Simulation summary

## bare a-HfO$_2$, F atom (bonded to Hf of the surface) of reacted HF (split into F (on Hf) and H (on O)), at a coverage of 0.84/nm²
r2SCAN ΔSCF on r2SCAN+rVV10 geometries results
remark: not checked against measurements; one small patch, and a learned potential made the glass; other products may be lower
chemical shift ΔE$_b$ of the fluorine 1s binding energy relative to fluorine bonded to hydrogen in HF vapour: -4.68 eV
initial-state term of ΔE$_B$(F 1s) relative to F attached to H in HF gas: -1.09 eV
core-hole screening part of the F 1s CLS relative to F bonded to H in an isolated HF molecule: -3.59 eV